Simulation summary

| Formula | Case | Method | Remark | Arrhenius parameter E_a for the rate constant from the adsorbed state at 400 °C [eV] | log10 of the attempt frequency for reaction from the adsorbed state in s⁻¹ at 400 °C | log10[k(400 °C)/s⁻¹] for the adsorbed precursor state reacting | log10 of the backward rate constant (s⁻¹) at 400 °C | log10 of the reactive sticking coefficient at 400 °C |
|---|---|---|---|---|---|---|---|---|
| amorphous SiO2 with 4.1×10¹⁴ OH/cm² | reaction O-H* + MoO2Cl2 → O-MoO2Cl* + HCl at a full inhibitor layer of butanoic acid (bound by nPrCOOH + OH* → C4H7O2* + H2O; 3.4 per nm²), 1.45 nm² supercell, gas pressure 10 Pa | transition-state theory on r²SCAN+rVV10 | not checked against measurements; an unconfirmed saddle; one patch of a glass that a learned potential made; the slab has a lower form; with estimated vibrations | 1.59 | 13.2 | 1.3 | 12.1 | -10.9 |